First-principles data

Cs1 Te2 Y1 (R-3m, rhombohedral) by DFT (LDA) -> Debye temperature derived from elastic moduli 185.5 K
Mo1 Ta1 W2 (P4/mmm, tetragonal) by DFT-PBEsol -> basal-plane ρλ 10.06 10⁻¹⁶ Ω m², (ρλ)_c 9.634 10⁻¹⁶ Ω m², polycrystalline Poisson's ratio ν (Hill average) 0.305, aggregate compressional wave velocity VP 5.206 km/s, aggregate shear-wave velocity VS 2.757 km/s, Debye temperature derived from elastic moduli 364.1 K